First-principles data

Calculations on LaCdGa in #194 with r²SCAN yield an energy of formation of -0.57 eV/atom. Calculations on Tb₅GeTe₄ in #12 with r2SCAN+rVV10 (remark: 4f moments left out) yield a net moment of 0.00 μB/atom. Calculations on the (1 0 0) surface plane of silicon monotelluride (SiTe) in #62 with r2SCAN+D4 yield a surface energy of 0.21 J/m2. Calculations on Li7W5O16 in P1 with r2SCAN+U yield a net moment of 0.00 μB/atom.